Simulation summary

Crystal; Space group; Case; Functional; Result
In2Ga2N3As; P3m1; -; MACE-MPA-0 (machine-learned potential); volume 16.6 Å³/atom
GaInZn2P2O2; Pm, monoclinic; 1 + 1 superlattice; r2SCAN; average DOS within approximately ±0.4 eV of the Fermi level 0.078 states/eV per atom